DFT results

Formula & Case & Theory & Remark & O 1s binding energy (referenced to the vacuum level of the adsorbate-free surface, calibrated to one measured line) [eV] & XPS chemical shift of O 1s from the substrate component [eV] \\
\hline
bixbyite-phase Y$_2$O$_3$(111) after hydroxylation, with 3.1 OH/nm² in bridging positions & surface O atom (bonded to 2 Y, and to Hf of the adsorbate; 0.3 Å above the adsorbate-free surface's top heavy atom) beside the adsorbed product of the step O-H* + HfCl4 → O-HfCl3* + HCl, coverage 0.52 per nm² & HSE06 ΔSCF on r2SCAN+rVV10 geometries & its lab check passed, but had no case like this; the product may have lower forms & 533.12 & 0.31 \\